Computed values

Compound, Symmetry, System, Method, Remark, Result
Sr3Zr2O7, "I4/mmm, #139", -, DFT (r2SCAN), -, formation energy -3.5 eV/atom
Ag2GeS3, "Imm2, #44", -, r2SCAN + spin-orbit coupling, "The undoped crystal's own electrons and holes change the coefficient by 10 μV/K or more up to 10¹⁹ per cm³ at 300 K, up to 10²⁰ at 600 K and up to 10²⁰ at 900 K, and the second set's often at heavier doping and lower temperature too. Those values, of which some even have their sign reversed, hang on the gap, and on giving electrons and holes the same relaxation time. r2SCAN usually makes a gap too narrow. HSE06 gives these bands a gap of 0.80 eV", "undoped Seebeck coefficient (a, 300 K) -158 μV/K; undoped Seebeck coefficient (a, 600 K) -91 μV/K; undoped Seebeck coefficient (a, 900 K) -117 μV/K; undoped Seebeck coefficient (b, 300 K) -254 μV/K; undoped Seebeck coefficient (b, 600 K) -153 μV/K; undoped Seebeck coefficient (b, 900 K) -111 μV/K"
Bi3In5S12, "C2/m, #12", -, DFT (r2SCAN), -, strongest infrared line 120 cm-1; strongest infrared line's intensity 2171 km/mol; total infrared intensity 12002 km/mol; highest polar longitudinal frequency 339 cm-1
Sr2MnGe2O7, P-421m, -, r2SCAN+U and HSE06, -, elastic constant (C11) 122 GPa; elastic constant (C12) 73.3 GPa; elastic constant (C13) 51.6 GPa; elastic constant (C33) 130 GPa; elastic constant (C44) 25.3 GPa; elastic constant (C66) 40.2 GPa
cubic TiAl3, -, "Ti 2p, reference: titanium, in space group 194", DFT (r2SCAN), -, binding energy from the Fermi level 453.92 eV; binding energy shift 0.12 eV; initial state part of the shift 0.17 eV; screening part of the shift -0.05 eV
SrZnSn, "P6_3/mmc, #194", conduction-band electrons, HSE06 + spin-orbit coupling, -, Seebeck coefficient at 900 K (doping 1e+18 per cm³) -20 μV/K; Seebeck coefficient at 900 K (doping 1e+19 per cm³) -23 μV/K; Seebeck coefficient at 900 K (doping 1e+20 per cm³) -48 μV/K; Seebeck coefficient at 900 K (doping 1e+21 per cm³) -125 μV/K
CaY2Se2S2, "P2/m, #10", -, r2SCAN and r2SCAN+rVV10, -, static dielectric constant 13
Cd4Al6MoO16, "I-43m, #217", conduction-band electrons, r2SCAN + spin-orbit coupling, -, Seebeck coefficient at 600 K (doping 1e+18 per cm³) -499 μV/K; Seebeck coefficient at 600 K (doping 1e+19 per cm³) -304 μV/K; Seebeck coefficient at 600 K (doping 1e+20 per cm³) -128 μV/K
ordered Ga0.25Al0.75N, "Pmn2_1, #31", -, DFT (r2SCAN), -, percent change of axes for 1 percent of volume (a) 0.33; percent change of axes for 1 percent of volume (b) 0.32; percent change of axes for 1 percent of volume (c) 0.35
CaScO(BO3), "Pnma, #62", conduction-band electrons, r2SCAN + spin-orbit coupling, -, Seebeck coefficient at 600 K (doping 1e+18 per cm³) -721 μV/K; Seebeck coefficient at 600 K (doping 1e+19 per cm³) -523 μV/K; Seebeck coefficient at 600 K (doping 1e+20 per cm³) -325 μV/K; Seebeck coefficient at 600 K (doping 1e+21 per cm³) -133 μV/K
AuSn, Pnma, -, DFT (r2SCAN), -, highest phonon frequency 142 cm-1; mean phonon frequency 81 cm-1; Debye temperature of the mean phonon frequency 155 K; widest phonon gap 0 cm-1; zero point energy 15.0 meV/atom; isochoric specific heat at 298 K 0.156 J/(g K)
eitelite Na2Mg(CO3)2, -, -, DFT (r2SCAN), -, formation energy -2.0 eV/atom